compound, symmetry, case, functional, remark, result
monoclinic HfO2, "P21/c, monoclinic", "S_O-Sr_Hf associate, charge -1, spin 1/2, on the O site with 3 Hf at a mean 2.08 Å, about C1 symmetry, nucleus: O with 4 Hf at 2.14 to 2.29 Å, 2.91 Å from the atom with the most spin", DD-PBE0 on HSE06 geometries, this charge is never the stable one, isotropic hyperfine parameter a for ¹⁷O -6.18 MHz; ¹⁷O dipolar hyperfine coupling T (A∥ = a_iso + 2T) -2.16 MHz; CQ(¹⁷O) -1.02 MHz; local spin population from Voronoi analysis 0.013 electrons
MgO, Fm-3m, "Li on Mg's site next to N on O's site, charge +1, spin 1/2, about C1 symmetry, nucleus: O with 1 N at 1.44 Å, 1 Li at 1.92 Å and 3 Mg at 1.99 to 2.28 Å, 1.44 Å from the atom with the most spin", PBEsol on HSE06 geometries, this charge is never the stable one, isotropic hyperfine parameter a for ¹⁷O -5.90 MHz; ¹⁷O dipolar hyperfine coupling T (A∥ = a_iso + 2T) -27.2 MHz; CQ(¹⁷O) -12.4 MHz; local spin population from Voronoi analysis 0.155 electrons
θ-Al2O3, -, "F_O-Ga_Al associate, charge 0, spin 1/2, on the Al site with 4 O at a mean 1.77 Å and the O site with 3 Al at a mean 1.83 Å, about Cs symmetry, nucleus: O with 3 Al at 1.76 to 1.88 Å, 3.19 Å from the atom with the most spin, mean of 2 alike", HSE06, this charge is never the stable one, isotropic hyperfine parameter a for ¹⁷O -21.3 MHz; ¹⁷O dipolar hyperfine coupling T (A∥ = a_iso + 2T) -2.14 MHz; CQ(¹⁷O) 3.15 MHz; asymmetry of the EFG tensor 0.28; local spin population from Voronoi analysis 0.026 electrons; l = 0 projected spin population in the atom's PAW sphere 0.002 electrons
beta-Ga2O3, -, "Ca_Ga-Sn_Ga associate, charge +1, spin 1/2, on the Ga site with 6 O at a mean 2.00 Å and the Ga site with 6 O at a mean 2.00 Å, about C1 symmetry, nucleus: O with 2 Ga at 1.90 to 2.06 Å and 1 Ca at 2.30 Å, with the most spin", HSE06, -, isotropic hyperfine parameter a for ¹⁷O -55.6 MHz; ¹⁷O dipolar hyperfine coupling T (A∥ = a_iso + 2T) -125 MHz; CQ(¹⁷O) -14.1 MHz; asymmetry of the EFG tensor 0.58; local spin population from Voronoi analysis 0.844 electrons; l = 0 projected spin population in the atom's PAW sphere 0.013 electrons
monoclinic ZrO2, P21/c, "F on O's site next to Ti on Zr's site, charge 0, spin 1/2, on the O site with 3 Zr at a mean 2.09 Å, about C1 symmetry, nucleus: O with 3 Zr at 2.15 to 2.27 Å and 1 Ti at 2.16 Å, 2.16 Å from the atom with the most spin", HSE06, -, isotropic hyperfine parameter a for ¹⁷O 2.25 MHz; ¹⁷O dipolar hyperfine coupling T (A∥ = a_iso + 2T) -1.56 MHz; CQ(¹⁷O) -0.85 MHz; asymmetry of the EFG tensor 0.89; local spin population from Voronoi analysis 0.009 electrons; site-projected net spin of p character (PAW sphere) -0.001 electrons
low quartz (SiO2), -, "Zr_Si-Cu_i associate, charge +2, spin 1/2, about C1 symmetry, nucleus: O with 1 Si at 1.66 Å, 1 Cu at 1.88 Å and 1 Zr at 2.06 Å, 1.88 Å from the atom with the most spin", HSE06, -, isotropic hyperfine parameter a for ¹⁷O -30.6 MHz; ¹⁷O dipolar hyperfine coupling T (A∥ = a_iso + 2T) -12.8 MHz; CQ(¹⁷O) 4.39 MHz; asymmetry of the EFG tensor 0.41; local spin population from Voronoi analysis 0.068 electrons; l = 0 projected spin population in the atom's PAW sphere 0.004 electrons
hexagonal La2O3, "P-3m1, trigonal", "Ge_La-Ge_La associate, charge -1, spin 1/2, about C1 symmetry, nucleus: O with 4 La at 2.30 to 2.56 Å, part of the defect, 3.38 Å from the atom with the most spin", r²SCAN on HSE06 geometries, this charge is never the stable one; in a test radical the isotropic part was over 25% off the all-electron value, isotropic hyperfine parameter a for ¹⁷O -0.31 MHz; ¹⁷O dipolar hyperfine coupling T (A∥ = a_iso + 2T) -0.23 MHz
tetragonal SrTiO3, "I4/mcm, tetragonal", "Ni_Ti, charge -1, spin 1/2, about C1 symmetry, nucleus: O with 1 Ni at 1.91 Å, 1 Ti at 1.99 Å and 4 Sr at 2.62 to 2.80 Å, 1.91 Å from the atom with the most spin", HSE06, some of the distortion may be the host's own, isotropic hyperfine parameter a for ¹⁷O -10.9 MHz; ¹⁷O dipolar hyperfine coupling T (A∥ = a_iso + 2T) 3.57 MHz; CQ(¹⁷O) -6.31 MHz; asymmetry of the EFG tensor 0.05; local spin population from Voronoi analysis -0.031 electrons; l = 0 projected spin population in the atom's PAW sphere 0.001 electrons
cubic Y2O3, Ia-3, "Ca on Y's site next to N on O's site, charge +1, spin 1/2, on the Y site with 6 O at a mean 2.28 Å, about C1 symmetry, nucleus: O with 4 Y at 2.27 to 2.33 Å, 2.89 Å from the atom with the most spin", HSE06, -, isotropic hyperfine parameter a for ¹⁷O -4.27 MHz; ¹⁷O dipolar hyperfine coupling T (A∥ = a_iso + 2T) -3.26 MHz; CQ(¹⁷O) -0.92 MHz; asymmetry of the EFG tensor 0.54; local spin population from Voronoi analysis 0.018 electrons; l = 0 projected spin population in the atom's PAW sphere 0.001 electrons
zircon-type HfSiO4, -, "Si_Hf-H_i associate, charge 0, spin 1/2, about C1 symmetry, nucleus: O with 1 Si at 1.61 Å and 1 Hf at 2.15 Å, 2.54 Å from the atom with the most spin", HSE06, this charge is never the stable one, isotropic hyperfine parameter a for ¹⁷O -77.7 MHz; ¹⁷O dipolar hyperfine coupling T (A∥ = a_iso + 2T) -7.78 MHz; local spin population from Voronoi analysis 0.059 electrons; l = 0 projected spin population in the atom's PAW sphere 0.009 electrons; site-projected net spin of p character (PAW sphere) 0.038 electrons
ordered Hf0.5Zr0.5O2, "Pc, monoclinic", "W_Hf, polar orthorhombic phase, Hf and Zr in alternate (001) planes, charge 0, spin 1, about C1 symmetry, nucleus: O with 1 Hf at 2.05 Å, 1 W at 2.12 Å and 1 Zr at 2.13 Å, 2.12 Å from the atom with the most spin", DD-PBE0 on HSE06 geometries, -, isotropic hyperfine parameter a for ¹⁷O 0.52 MHz; ¹⁷O dipolar hyperfine coupling T (A∥ = a_iso + 2T) 1.81 MHz; CQ(¹⁷O) 2.41 MHz; local spin population from Voronoi analysis 0.058 electrons